First-principles data

Task: estimate the r2SCAN+rVV10//rev-vdW-DF2 result for the reaction N(CH3)3* + O* → CH3N(CH2)CH3* + OH* on Mo(110) (remark: not checked against measurements).
Answer: ΔE of reaction with adsorbates at infinite separation 0.33 eV

Q: What does rev-vdW-DF2 give for the reaction PhEt* + O* → cyclo[C(CHCH3)CHCHCHCHCH]* + OH* on Ru(10-11) (PhEt: ethylbenzene) (remark: not checked against measurements)?
A: The ΔE of reaction with adsorbates at infinite separation is -0.04 eV.

Task: estimate the rev-vdW-DF2//r2SCAN+rVV10 result for the reaction O-H* + Hf(MeCp)2Me(OMe) → O-Hf(MeCp)2Me* + MeOH (Hf(MeCp)2Me(OMe) = methoxo(methyl)bis(methylcyclopentadienyl)hafnium) at a full inhibitor layer of trimethoxy(propyl)silane (bound by Si(nPr)(OMe)3 + H* → SiC5H13O2* + CH4O; 2.8 per nm²), less one molecule per cell, on a-SiO2 slab with 4.1 surface OH per nm² (simulation cell cross-section 1.45 nm²) (remark: not checked against measurements; a spectator ligand has slipped on or left its metal; one patch of a glass that a learned potential made; the slab has a lower form).
Answer: reaction energy from the separated reactants to the adsorbed products 0.03 eV

Task: estimate the RPBE//rev-vdW-DF2 result for the reaction Al(N(CH3)3)* → Al* + N(CH3)3* on Rh(111) precovered with 11.9 AlF per nm² (cell cross-section 1.01 nm^2) (remark: this method puts whole depositions too far uphill; the layer rearranges into a higher form than its reference, and a lower one may exist; the search may have missed a lower arrangement of the layer).
Answer: ΔE of reaction with adsorbates at infinite separation -0.33 eV

Task: estimate the HSE06-D3(BJ)//r2SCAN+rVV10 result for the reaction O-H* + O-BCl2* → (O)2BCl* + HCl (later ligand exchange; following O-H* + BCl3 → O-BCl2* + HCl; the grafted B is bonded to one O of the surface) on hydroxylated α-Al2O3(0001), with 15.3 bridging OH per nm² (1.37 nm² cell) (remark: not checked against measurements).
Answer: reaction energy with products at infinite separation 0.20 eV, reaction energy to the adsorbed products, before desorption -0.44 eV and energy required to desorb the gaseous product 0.63 eV

Task: estimate the r2SCAN+rVV10 result for the etch step *WO2 + *F → WO2F(g) (the W is an adatom, and takes F from the terrace) on W(110) at a terrace loading of 0.9 F/nm² (1.13 nm^2 surface supercell) (remark: not checked against measurements; the open-shell product is less sure).
Answer: ΔE_rxn (to separated products) 5.48 eV and E_des(product) 5.64 eV

Q: What does optB88-vdW//rev-vdW-DF2 give for the reaction cyclo[C(C)CCHCHCH]* → CCHCHCHCC* on Ir(111) (remark: not checked against measurements)?
A: The ΔE of reaction with adsorbates at infinite separation is -0.37 eV.

Task: estimate the rev-vdW-DF2//r2SCAN+rVV10 result for the etch step (*N)SiF3 + F2(g) → *NF + SiF4(g) (F2 breaking the last Si-N back bond; once the site has reacted with 2 HF) on a-Si3N4 (4.3 F nm⁻², 4.3 NH nm⁻²) (initial d(Si-F) = 1.57, 1.58, 1.58 Å and d(Si-N) = 1.67 Å at the reacting Si, 1.67 Å bond broken, cell area 1.16 nm²) (remark: not checked against measurements; its edge-sharing tetrahedra may be unusually reactive; one patch of a glass that a learned potential made; one site of one small amorphous model; the surface is metastable, as it has a lower form).
Answer: E(separated products) − E(separated reactants) -2.85 eV

Q: What does RPBE//rev-vdW-DF2 give for the bond-breaking step that turns adsorbed BBB into adsorbed B2 plus boron adatom on Al/Ni-terminated NiAl(110) (remark: not checked against measurements; the surface itself rearranges)?
A: The ΔE of reaction with adsorbates at infinite separation is 0.38 eV.